Computed values

- oxygen at the asymmetric (9 -5 -4 -3)/(-3 8 -5 -7) grain boundary with 77° misorientation in hexagonal close-packed ruthenium, minimum-energy arrangement found, solute density 8.69 atoms nm⁻²: RPBE (remark: not checked against measurements; the solute changed the boundary's structure; a lower structure may exist) segregation energy from its most stable site in bulk Ru (negative if bound) (mean per solute atom) -2.35 eV
- zinc-blende gallium phosphide in #216, P_Ga center, charge-state-specific ground-state geometry: DFT (r2SCAN) (remark: not checked against measurements) transition level above valence band (+1/0) 1.00 eV, pressure coefficient of the transition level's height above the valence band (+1/0) -9 meV/GPa, pressure coefficient of the transition level's depth below the conduction band (+1/0) -10 meV/GPa
- gaseous Se(iPr), name: isopropylselenium: CCSD(T)//ωB97X-D3(BJ) (remark: not checked against measurements) vertical ionization energy 8.61 eV, adiabatic ionization energy 8.56 eV, vertical electron affinity 1.82 eV, adiabatic electron affinity 1.89 eV, anion vertical detachment energy 1.91 eV
- single Rh adatom at a B-type step on Rh(111) with 50% Cu in the edge row, at every other site: transition-state theory on RPBE with PBEsol's prefactor (remark: the same calculation in r2SCAN+rVV10 missed its lab check on barriers; the adatom is metastable, as it's lower once it enters or rearranges the surface; the added element's arrangement is assumed; the prefactor is assumed, and may be tenfold off) rate per path of descending the step by exchange (25 °C) 5.1e+09 s⁻¹, rate per path of descending the step by exchange (100 °C) 1.7e+10 s⁻¹, rate per path of descending the step by exchange (250 °C) 7e+10 s⁻¹
- molybdenum in #229, Al-F complex (substitutional Al and off-center substitutional F on two Mo sites), separated by 3.33 Å, their lattice sites by 2.73 Å, 1 host atom adjacent to both, 5 Mo around F, 108-site supercell: PBEsol on rescaled r2SCAN geometries (remark: the same calculation in r2SCAN missed its lab check on indium's pairs in Cu and Ag; may include binding to the vacancy beside F; may not be converged with the k-mesh) binding energy (positive if they attract) 0.063 eV
- amorphous InGaZnO4, In atom (bonded to 5 O at 2.09 to 2.22 Å), defect-free quenched configuration #5: HSE06 on r2SCAN geometries (remark: such values missed their lab check, which had only other elements; a learned potential made the glass) quadrupole coupling C_Q of ¹¹⁵In 286 MHz
- Hf0.5Zr0.5O2 (polar orthorhombic Pca2₁) doped with Ca on 3.12% of the cation sublattice and charge-balanced by vacancies on 1.56% of O sites, ε = -3% (biaxial), (001) film, Zr16Hf15CaO63 SQS supercell, uniform P reversal, spacer and polar layers trading places: r2SCAN+rVV10 mean travel of the anions relative to the cations 0.576 Å, effective charge of an anion over its travel -2.07 e
- HfRuP in #189, cell and coordinates from the r²SCAN meta-GGA: r2SCAN + SOC + Boltzmann transport with a constant mean free path (remark: the same calculation in r2SCAN missed its lab check; so anisotropic that a polycrystal's value can lie far from the mean) apparent carrier density from the size of the mean Hall coefficient at 295 K 0.907 ×10²² cm⁻³, Hall mobility at 295 K per nm of mean free path 4.17 cm²/(V s)
- the reaction CH3OH* → CH2OH* + H* on Pt(111): rev-vdW-DF2 C-H distance in the transition state (breaking bond) 1.53 Å, magnitude of the transition state's imaginary frequency (rigid slab) 801 cm-1, net Bader charge on the adsorbate in the transition state 0.26 e, zero-point correction to the forward barrier -0.16 eV
- monoclinic ZrO2 in P21/c, Au on Zr's site, in its lowest form at each charge: DFT (r2SCAN) (remark: not checked against measurements) relaxation volume (charge -1, Fermi level at the valence band top) 3.4 Å³, relaxation volume (charge -1, Fermi level at the conduction band bottom) 3.3 Å³, slope of the formation energy with tensile biaxial strain in the (001) plane (charge -1, Fermi level at the valence band top) -139 meV/%, slope of the formation energy with tensile strain under uniaxial stress along [100] (charge -1, Fermi level at the valence band top) -18 meV/%
- [MoOF3(H2O)2] species in an aqueous medium, distorted Oh, 2S+1 = 2: ωB97M-V/SMD//B3LYP-D4 with no outer waters HOMO energy -9.216 eV, LUMO energy (may be a diffuse state) -0.089 eV, continuum solvation energy -144.0 kJ/mol, dipole moment 12.85 D
- gas-phase SiH2Cl2 activation by IrH(CO)3 through oxidative addition to yield IrH2(SiHCl2)(CO)3: ωB97X-D3(BJ) Hirshfeld charge on the Ir in the product -0.03 e
- acid ionization of [MoOF(OH)2(H2O)2] to [MoOF(OH)3]⁻ and H⁺ with loss of H2O in aqueous solution: ωB97M-V/C-PCM//B3LYP-D4 with no outer waters and a literature proton hydration energy (remark: the same calculation in ωB97M-V/SMD missed its lab check) pKa at 25 °C -0.9
- H2 on Ge(100)-(2×1) with each dimer atom capped by a single Cl, associative (non-dissociative) adsorption at 0.78 nm⁻²: r2SCAN+rVV10 deformation energy of the surface 0.00 eV, deformation energy of the adsorbate 0.00 eV, interaction energy of the deformed adsorbate and surface -0.04 eV, nonlocal dispersion term of the adsorption energy -0.03 eV, zero-point energy change on adsorption 0.02 eV, highest harmonic wavenumber of the adsorbate 4406 cm-1
- the gas-phase ion-pair formation e⁻ + HfCl3(OSiH3) → HfCl3⁺ + SiH3O⁻ + e⁻: B2GP-PLYP-D3(BJ)//ωB97X-D3(BJ) (remark: not checked against measurements) thermochemical threshold energy at 0 K 10.80 eV
- the gas-phase dissociative electron attachment e⁻ + Zn(SiMe3)2 → Zn(SiMe3) + SiMe3⁻: r2SCAN-D4//ωB97X-D3(BJ) (remark: not checked against measurements) thermochemical threshold energy at 0 K 1.83 eV
- zb-GaN:Er with Er on 50% of cation sites, fully relaxed, single Ga24Er24N48 SQS: r2SCAN+rVV10 (remark: not checked against measurements) energy relative to the wurtzite phase 122.4 meV per formula unit
- monoclinic (P21/c) HfO2 with Y on 6.25% and Sc on 6.25% of cation sites and compensating vacancies on 3.12% of O sites, fully relaxed, single Hf28Y2Sc2O62 SQS: DFT (r2SCAN) (remark: not checked against measurements) mean optical permittivity 4.44
- one-atom-thick Ni film lattice-matched to Cu(100): DFT (PBEsol) (remark: the added element's arrangement is assumed) work function 5.0 eV
- K + Mn system (two neutral atoms in free space), unrestricted formalism, lowest electronic state obtained: scalar-relativistic r2SCAN expectation value of S² (0.2 Å apart) 0.00, expectation value of S² (0.25 Å apart) 0.00, expectation value of S² (0.3 Å apart) 0.00, expectation value of S² (0.35 Å apart) 0.00, expectation value of S² (0.4 Å apart) 0.00, expectation value of S² (0.45 Å apart) 0.00
- clean (110) surface of InP, reaction AsH2C(CH3)3(g) → AsHC(CH3)3* + H* (dissociative adsorption; AsHC(CH3)3 goes to the In atom and H to the P atom) at two bonded surface atoms (bare In and bare P), cell area 1.47 nm²: r2SCAN+rVV10 (remark: not checked against measurements) adsorption energy before reaction (negative if bound) -1.01 eV, reaction energy (from the separated reactants to the product) -1.14 eV
- tantalum trialuminide in #139, Al_Ta center, Strukturbericht D0_22: RPBE + dilute-defect thermodynamics (remark: not checked against measurements) effective formation energy at low temperature (stoichiometric crystal) 2.12 eV
- amorphous mixed oxide of indium, gallium and zinc in the atomic proportions 3:1:1, O atom (bonded to 4 In; 2.59 Å from the defect) at interstitial H (charge -1; as a hydroxyl; nearest metals In at 2.5 Å, Zn at 2.7 Å, In at 2.7 Å, In at 2.8 Å and In at 3.1 Å): DFT (r2SCAN) (remark: not checked against measurements; a learned potential made the glass; it may ionize in a larger cell; metals trap two of the electrons, and in HSE06 such forms are almost never as stable as charge +1; includes a lasting rearrangement of the glass; without the cell's charged background, about 0.2 eV higher per unit of positive charge; with the core hole its sign may differ) initial-state O 1s binding-energy shift (relative to its element's mean in the defect-free film) -0.02 eV, initial-state O 1s binding-energy shift (relative to the same atom without the defect) -0.11 eV
- gas-phase reaction SiCl3(CH2CH2CH3) + SiH3OH → SiCl2(OSiH3)(CH2CH2CH3) + HCl, second reactant: a molecular model of a lone silanol, in its smallest model; surface modeled: silica: transition-state theory with Eckart tunneling on PBE0-D3(BJ)//ωB97X-D3(BJ) (remark: not checked against measurements; part of the path wasn't followed, so the barrier may be higher) log10 of the rate constant in cm³ molecule⁻¹ s⁻¹ (100 °C, high-pressure limit) -23.9, log10 of the rate constant in cm³ molecule⁻¹ s⁻¹ (200 °C, high-pressure limit) -22.1, log10 of the rate constant in cm³ molecule⁻¹ s⁻¹ (300 °C, high-pressure limit) -20.9, log10 of the rate constant in cm³ molecule⁻¹ s⁻¹ (400 °C, high-pressure limit) -20.1
- Al(100) surface carrying 6.3 adsorbed oxygen atoms per nm², with no termination before adsorption, 1.27 nm² supercell: r2SCAN+rVV10 (remark: a rebuilt layer, which a real surface needn't reach; from a provisional projection) mean O-Al ICOHP (added O bonded to 3 Al) -5.09 eV, mean O-Al bond order ICOBI (added O bonded to 3 Al) 0.52
- alpha-quartz SiO2 in P3221, C on O's site, charge -1, spin 1/2, about C1 symmetry, nucleus: O with 2 Si at 1.59 to 1.65 Å, 2.82 Å from the atom with the most spin: hybrid DFT (HSE06) net p spin on the atom (in its PAW sphere) 0.015 electrons
- the reaction SiCl4* → SiCl3* + Cl* on Si-terminated tetragonal MoSi2(112) precovered with 3.2 CH per nm², 1.24 nm² cell: harmonic transition-state theory on r2SCAN+rVV10//rev-vdW-DF2 (remark: the same calculation in rev-vdW-DF2 missed its lab check on clean surfaces' barriers; the saddle is mainly another motion than the bond's breaking) log10 of the forward rate constant in s⁻¹ (200 °C) 7.1, log10 of the forward rate constant in s⁻¹ (300 °C) 8.0, log10 of the forward rate constant in s⁻¹ (400 °C) 8.7, log10 of the backward rate constant in s⁻¹ (300 °C, per site at unit coverages) -8.7, log10 of the reaction probability per collision from the gas (300 °C, if the layer doesn't block it) -3.7
- O vacancy with two H inside, in amorphous InGaZnO (cation ratio In:Ga:Zn = 10:1:1), n = 7 electron-trap sites, EF = E_CBM: DFT (r2SCAN) (remark: a learned potential made the glass; not checked against measurements) share of sites whose stable charge is +2 100 %
- ordered Sc0.125Al0.875N in #8, W_i center, ordered compound, μi set to the pure elements: hybrid DFT (HSE06) (remark: a lower state may be missing; an unsure finite-size correction; a hybrid suits this metal reservoir poorly; not checked against measurements) formation energy with Fermi level at valence band top (charge +6) -2.39 eV
- Si(111), with one H on each top Si atom, band of the umbrella of CH3 bonded to Si (3 modes per cell) at the reacting site after the step Si-H* + SiMe3(NMe2) → Si-SiMe3* + HNMe2, 1.2 nm² cell: rev-vdW-DF2 (remark: the product may have lower forms) harmonic wavenumber (intensity-weighted mean) 1228 cm-1
- the fourth transition state in the aqueous cleavage of the Si-N bond of Si(NH2)2F-NHSiH3 (a cluster model of silicon nitride) by two HF, 3 further explicit waters, etchant at 1 mol/L, its parts already together, associative path; at this point: 2 H transfers: B3LYP-D4/C-PCM Si-N distance (bond to the leaving group) 1.955 Å, magnitude of the imaginary frequency 918 cm-1
- BaMg4Si3 in #123, cell and coordinates from the r²SCAN meta-GGA: r2SCAN + SOC product ρλ of resistivity and mean free path (constant mean free path, along a) 100 ×10⁻¹⁶ Ω m², product ρλ of resistivity and mean free path (constant mean free path, along c) 167 ×10⁻¹⁶ Ω m², product ρλ of resistivity and mean free path (constant mean free path, from the conductivity's mean over directions) 116 ×10⁻¹⁶ Ω m²